First-principles data

1. BaPt2ZnGa (#119): r²SCAN dNN(Pt–Ga) 2.57 Å, dNN(Pt–Zn) 2.57 Å, dNN(Ba–Pt) 3.40 Å